First-principles data

formula & symmetry & functional & ρ_calc [g cm⁻³] & ΔE vs. competing phases [meV/atom] & E_coh per atom [eV per atom] \\
\hline
Ca3Al22N24 & P-3m1 & r2SCAN & 3.20 & 130 & 5.53 \\
Mg5Co2Ti7N14 & C2/m & r2SCAN & 4.74 & 37 & 5.57 \\